{"compound": "Ca8MgZn5", "space_group": "Amm2", "method": "GAM", "remark": "doubtful: it includes the strain energy of another functional's geometry", "mixing enthalpy with respect to I4/mmm Ca4Mg3 and I4/mmm Ca4Zn3 [meV atom⁻¹]": -0.895}